Calculated properties

pyrite-type PbO2 (Pa-3), Al on the Pb site, 1 of 16 replaced | r2SCAN | calculated E_LUMO − E_HOMO 0.000 eV